Task: estimate the revPBE result for CoZn (space group P6/mmm, No. 191).
Answer: density of states within about 0.2 eV of the Fermi level 0.666 states/eV per atom, spin polarisation near the Fermi level -42.77 % and largest spin moment on one atom 1.387 μB

Q: What does DFT (PBEsol) give for a thin film exposing the (001) face of molybdenum (approx. thickness 11 Å, Ti instead of the outermost Mo)?
A: The density of states within about 0.2 eV of the Fermi level is 0.957 states/eV per atom.

Task: estimate the DFT (PBE) result for a N3Nb2Ta(010) slab (space group Amm2, No. 38) (thickness t = 8.9 Å).
Answer: density of states within about 0.2 eV of the Fermi level 0.536 states/eV per atom

Task: estimate the optB88-vdW result for an IrZr2(101) slab (space group I4/mcm, No. 140) (thickness t = 6.4 Å).
Answer: density of states within about 0.2 eV of the Fermi level 1.264 states/eV per atom